Calculated properties

CaCuMg [Pbcm] was studied in MACE-MPA-0 (machine-learned potential), where its lowest optical phonon frequency at Γ (imaginary shown as negative) equals 38.13 cm-1.
Within PET-MAD-S 1.6+D3(BJ) (machine-learned potential), Hf2S10SnTi2 [C2/m] is found to have a lowest optical phonon frequency at Γ (imaginary shown as negative) of 47.28 cm-1.
Within PET-OMat-S (machine-learned potential), Co2Ge2Pd [P4/mbm] is found to have a lowest optical phonon frequency at Γ (imaginary shown as negative) of 49.61 cm-1.
Within PBEsol, Cd4HgTe5 [I-4m2] is found to have a lowest optical phonon frequency at Γ (imaginary shown as negative) of 23.03 cm-1.
Within PBEsol, PtSi2Ti2 [P4/mbm] is found to have a lowest optical phonon frequency at Γ (imaginary shown as negative) of 83.45 cm-1.
Within PET-MAD-S 1.6 (machine-learned potential), ScHfCu [P4/nmm] is found to have a lowest optical phonon frequency at Γ (imaginary shown as negative) of 83.26 cm-1.
Nb2Ru5Ti3 [P4/mmm] was studied in PBEsol, where its lowest optical phonon frequency at Γ (imaginary shown as negative) equals 62.56 cm-1.
Ba2GeSn [Amm2] was studied in PBEsol, where its lowest optical phonon frequency at Γ (imaginary shown as negative) equals 65.29 cm-1.